compound & space group & method & result \\
\hline
zinc gallium telluride Zn3Ga2Te6 & #5 & r²SCAN+rVV10 & mean net atomic charge of Zn from Bader analysis 0.57 e; mean net atomic charge of Ga from Bader analysis 0.70 e; mean net atomic charge of Te from Bader analysis -0.52 e \\
AgGa4Al3 & C2/m & r2SCAN & mean net atomic charge of Ag from Bader analysis -0.82 e; mean net atomic charge of Ga from Bader analysis -0.31 e; mean net atomic charge of Al from Bader analysis 0.68 e \\
Sc5Al4 & P63/mcm & r2SCAN & mean net atomic charge of Sc from Bader analysis 1.29 e; mean net atomic charge of Al from Bader analysis -1.61 e \\
Cu3Cr4(PO4)6 & #2 & r²SCAN+U & mean net atomic charge of Cu from Bader analysis 1.35 e; mean net atomic charge of Cr from Bader analysis 1.99 e; mean net atomic charge of P from Bader analysis 3.89 e; mean net atomic charge of O from Bader analysis -1.47 e \\
Rb2TlTeSe & P21/m & r²SCAN+rVV10 & mean net atomic charge of Rb from Bader analysis 0.79 e; mean net atomic charge of Tl from Bader analysis 0.33 e; mean net atomic charge of Te from Bader analysis -0.76 e; mean net atomic charge of Se from Bader analysis -1.14 e \\
barium gold nitride Ba5Au2N2 & #12 & r²SCAN+rVV10 & mean net atomic charge of Ba from Bader analysis 1.15 e; mean net atomic charge of Au from Bader analysis -1.08 e; mean net atomic charge of N from Bader analysis -1.79 e \\
lithium indium tin chloride LiInSnCl4 & #11 & r²SCAN+rVV10 & mean net atomic charge of Li from Bader analysis 0.90 e; mean net atomic charge of In from Bader analysis 0.81 e; mean net atomic charge of Sn from Bader analysis 1.28 e; mean net atomic charge of Cl from Bader analysis -0.75 e \\
intermetallic ScAuIn & #194 & r2SCAN & mean net atomic charge of Sc from Bader analysis 1.58 e; mean net atomic charge of Au from Bader analysis -1.51 e; mean net atomic charge of In from Bader analysis -0.07 e \\
niobium ruthenium boride Nb2RuB2 & #71 & r2SCAN & mean net atomic charge of Nb from Bader analysis 1.24 e; mean net atomic charge of Ru from Bader analysis -0.72 e; mean net atomic charge of B from Bader analysis -0.89 e \\
Hf4ON & #14 & r2SCAN & mean net atomic charge of Hf from Bader analysis 0.87 e; mean net atomic charge of O from Bader analysis -1.50 e; mean net atomic charge of N from Bader analysis -1.96 e \\
CaSiTeO6 & #163 & r2SCAN & mean net atomic charge of Ca from Bader analysis 1.69 e; mean net atomic charge of Si from Bader analysis 3.32 e; mean net atomic charge of Te from Bader analysis 3.45 e; mean net atomic charge of O from Bader analysis -1.41 e \\
intermetallic Sc5Mg4Zr & #123 & r2SCAN & mean net atomic charge of Sc from Bader analysis 0.90 e; mean net atomic charge of Mg from Bader analysis -0.77 e; mean net atomic charge of Zr from Bader analysis -1.42 e \\
LiBO2 & P21/c & r2SCAN & mean net atomic charge of Li from Bader analysis 0.90 e; mean net atomic charge of B from Bader analysis 2.42 e; mean net atomic charge of O from Bader analysis -1.66 e \\
intermetallic Y2TiPt4Ga3 & #115 & r2SCAN & mean net atomic charge of Y from Bader analysis 1.82 e; mean net atomic charge of Ti from Bader analysis 1.45 e; mean net atomic charge of Pt from Bader analysis -1.48 e; mean net atomic charge of Ga from Bader analysis 0.28 e \\
Ba2CuAg & Pmc21 & r2SCAN & mean net atomic charge of Ba from Bader analysis 1.03 e; mean net atomic charge of Cu from Bader analysis -0.96 e; mean net atomic charge of Ag from Bader analysis -1.11 e \\
CrFe14Zn & Cmmm & r2SCAN & mean net atomic charge of Cr from Bader analysis 0.45 e; mean net atomic charge of Fe from Bader analysis -0.02 e; mean net atomic charge of Zn from Bader analysis -0.14 e \\